Calculated properties

According to a mean-field microkinetic model on r2SCAN+rVV10//rev-vdW-DF2 (worse than guessing on published processes), thermal ALD of Co on Co(0001) from CoH(PF3)4, then H2O (doses: 10 Pa for 2 s then 100 Pa for 10 s, with 5 s purges) (remark: this model missed its lab check; no growth of Co, with solid Co3O4 favoured; that may be false, as this functional puts deposition too far uphill; not yet steady) has a net Co loading per cycle at T = 100 °C of 0.026 atoms/nm².